With LC-ωPBE-D3(BJ)/SMD//B3LYP-D4 with no outer waters, we obtain for the aqueous conversion of [SbF2(OH)3]²⁻ (roughly square pyramidal, singlet) to [SbOF2(OH)]²⁻ (seesaw, singlet) (atom balance closed with H2O(liq)) (remark: not checked against measurements) a standard Gibbs energy change at 25 °C of 15.1 kJ/mol.
With LC-ωPBE-D3(BJ)/SMD//B3LYP-D4, we obtain for the aqueous cleavage of the Si-H bond of Si(OSiH3)2(SiH3)-H (a cluster model of silicon's native oxide) by OH⁻ (3 further explicit waters, etchant at 1 mol/L, associative path) (remark: this method missed its lab check) a Gibbs energy of the reactant complex relative to the separated reactants (25 °C) of 39.3 kJ/mol, a Gibbs energy of the first transition state relative to the separated reactants (Si-O forms and H transfer, 25 °C) of 43.1 kJ/mol, a Gibbs energy of the intermediate relative to the separated reactants (adduct, 25 °C) of 0.8 kJ/mol, a Gibbs energy of the second transition state relative to the separated reactants (Si-H breaks and 2 H transfers, 25 °C) of 36.5 kJ/mol and a Gibbs energy of the product complex relative to the separated reactants (25 °C) of -105.0 kJ/mol.
With r²SCAN, we obtain for interstitial Fe in GaAl7N8 (Cm) (an ordered alloy) (remark: a lower state may be missing) a local moment on the Fe atom (charge +1, in its PAW sphere) of 2.62 μB, a local moment on the Fe atom (charge 0, in its PAW sphere) of 1.84 μB and a local moment on the Fe atom (charge -1, in its PAW sphere) of 1.08 μB.
Calculations on an O atom (bonded to 2 In and 1 Ga; 3.27 Å from the defect) at interstitial H (charge -1; as H on metal; nearest metals Zn at 1.7 Å, Zn at 1.8 Å, Ga at 3.3 Å, In at 3.5 Å and In at 3.6 Å) in InGaZnO4 in a low-density amorphous state at 5.24 g/cm³ with HSE06 on r2SCAN geometries (remark: such values missed their lab check; a learned potential made the glass; usually not the lowest form at this charge; includes a lasting rearrangement of the glass) yield a quadrupole coupling C_Q of ¹⁷O of 6.04 MHz.
Calculations on tetragonal (P42/nmc) HfO2 co-doped with Y on 12.5% and Ti on 6.25% of the cation sites, with compensating vacancies on 3.12% of the O sites (fully relaxed Hf26Y4Ti2O62 supercell, one special quasi-random structure) with r²SCAN (remark: not checked against measurements; the tetragonal cell is distorted, and is tetragonal only on average) yield a theoretical band gap (counting any defect levels) of 3.65 eV.
Calculations on gaseous HfCl4(CO) (name: carbonyltetrachlorohafnium) with ωB97M-V//ωB97X-D3(BJ) yield a C 2p share of the extra electron's orbital in the relaxed anion of 36 %, a Hf 5d share of the extra electron's orbital in the relaxed anion of 27 %, a O 2p share of the extra electron's orbital in the relaxed anion of 20 %, a Cl 3p share of the extra electron's orbital in the relaxed anion of 10 %, a share of the extra electron's orbital in the relaxed anion that lies outside the free atoms' occupied shells of 8 % and a root-mean-square radius of the extra electron's orbital in the relaxed anion of 1.9 Å.
Calculations on Si solute atom in the [001]-tilt Σ5 (210) symmetric grain boundary of bcc Mo (solute on the Mo site 2.4 Å away from the interface plane, boundary area of 0.89 nm² per solute atom) with r²SCAN (remark: this method missed its lab check) yield a segregation energy from a substitutional site in bulk Mo (negative if bound) of -0.48 eV.
With LAK on r2SCAN geometries, we obtain for a Ga atom (neighbours O at 1.83, 1.83 and 1.87 Å; nearest metal Ga at 2.82 Å; 2.0 Å from the defect) with the most spin in its sphere at an O vacancy holding one H (charge 0; as H on metal; the missing O was bonded to 3 Ga; nearest metals Ga at 1.7 Å, Ga at 2.0 Å, Ga at 2.2 Å, Ga at 3.0 Å and Ga at 3.4 Å) in amorphous Ga2O3 (remark: not checked against measurements; a learned potential made the glass; the isotropic part lacks core polarization; this form is never the stable one in HSE06) an isotropic ⁶⁹Ga hyperfine coupling of 1478 MHz, a principal ⁶⁹Ga hyperfine value (smallest in size) of 1417 MHz, a principal ⁶⁹Ga hyperfine value (middle in size) of 1422 MHz and a principal ⁶⁹Ga hyperfine value (largest in size) of 1595 MHz.